DFT results

Compound  Case  Functional  Remark  Result
amorphous HfO2 with 6.7 OH per nm²  reaction O-H* + GaCl3 → O-GaCl2* + HCl at a full inhibitor layer of (dimethylamino)trimethylsilane (bound by SiMe3(NMe2) + H* → SiC3H9* + C2H7N; 2.5 per nm²), 1.19 nm² cell, gas at 10 Pa  transition-state theory on HSE06-D3(BJ)//r²SCAN+rVV10  not checked against measurements; from a constrained structure, not a true saddle; one patch of a glass that a learned potential made; the top may be a constrained point on the way into the layer; with estimated vibrations  E_a(from adsorbed state, 250 °C) in the Arrhenius rate law 1.58 eV; log10 of the first-order rate constant for reaction of the adsorbed species, in s⁻¹, at 250 °C -2.1; log10 of the reactive sticking coefficient at 250 °C -1.0
pristine TiN(100)  reaction [C4H9S]* + AlH3(NMe3) → H* + [C4H9S]AlH2(NMe3) (AlH3(NMe3) = trihydrido(trimethylamine)aluminium) at a full inhibitor layer of butanethiol (bound by BuSH → C4H9S* + ½ H2; 5.6 per nm²), less one molecule per cell,, 1.78 nm² supercell, gas pressure 10 Pa  transition-state theory on optB88-vdW//r²SCAN+rVV10  not checked against measurements; from a constrained structure, not a true saddle; its electronic state is in doubt; the products lie above the transition state; the reference layer relaxed to a lower form; the top may be a constrained point on the way into the layer; with estimated vibrations  log10 of the first-order rate constant for reaction of the adsorbed species, in s⁻¹, at 250 °C 6.0